Computed values

AlGa3BSb5 (R3m)
functional: r2SCAN+SOC
volume: 27 Å3/atom